Computed values

Formula & Space group & Case & Method & Remark & Result \\
\hline
tetragonal Ba₂CuGa₃Ge₄ & P-4m2, #115 & neutral H interstitial, supercell size: 30 atoms & GGA-PBEsol & - & DOS near E_F (about ±0.4 eV) 0.305 states/eV per atom \\
InGa4AsSb4 & Imm2 & (100) surface, 8.7 Å film & r²SCAN & - & surface energy per unit area 0.55 J m⁻² \\
tetragonal TiPtPdAu & I-4m2, #119 & (1 0 0) facet, 5.9 Å thin film & HSE & - & DOS near E_F (about ±0.2 eV) 0.520 states/eV per atom \\
tetragonal Mg₄NbPd₅ & P4/mmm, #123 & (1 1 0) facet, 8.3 Å thin film & r²SCAN & - & surface energy per unit area 1.42 J m⁻² \\
CaPb2O2Cl2 & - & sheet & HSE & - & electron affinity (EA) 2.68 eV \\
rhombohedral Rh₂AgSn₄ & R-3m, #166 & - & PET-MAD-S 1.6 (machine-learned potential) & - & volume per atom 21.2 Å^3/atom \\
rhombohedral Sc₄Au₃Sn & R-3m, #166 & - & optB88-vdW & - & DOS near E_F (about ±0.4 eV) 0.816 states/eV per atom \\
monoclinic Ca₂MnBiO₆ & C2/m, #12 & (0 1 0) facet, 5.6 Å thin film & LDA & not the ground state & magnetization M 0.20 Bohr magnetons per atom \\
Zr₃Fe₂Cu & - & thin film exposing the (110) face, ~9 Å thick, outermost Cu replaced by Ag & HSE & - & E_vac − E_F 4.13 eV \\
monoclinic Hf₂CoAu & P2₁/m, #11 & - & HISS & - & DOS near E_F (about ±0.2 eV) 0.427 states/eV per atom \\
trigonal Ga₆P₅As & P31m, #157 & - & HSE & - & cell length a 6.717 Å; unit cell dimension c 6.387 Å; ρ_calc 4.313 g/cm^3; mean nearest-neighbour (NN) spacing 2.372 Å; shortest interatomic distance d_min 2.357 Å \\
ordered Zr₀.₅Ti₀.₅I₂ & - & neutral vacancy on the I sublattice (site 2 of 4) in a sheet, supercell size: 36 atoms & HISS & - & electron affinity (EA) 3.54 eV \\